{"compound": "orthorhombic Ti2NbWCo8", "space_group": "#25", "system": "+2% isotropic strain within the (010) plane", "method": "r2SCAN", "net magnetic moment μ [μB per atom]": 0.96}
{"compound": "orthorhombic RuMnO4", "space_group": "#47", "system": "(001) biaxial strain, ε∥ = -3%, ε⊥ = 0", "method": "PBEsol", "net magnetic moment μ [μB per atom]": 0.01}
{"compound": "orthorhombic CuInSn2O6", "space_group": "#25", "system": "uniaxial strain ∥ [001]: -2.4%", "method": "PBEsol", "net magnetic moment μ [μB per atom]": 0.02}
{"compound": "Mn3TeO6", "space_group": "R-3", "method": "PBEsol", "net magnetic moment μ [μB per atom]": 1.50}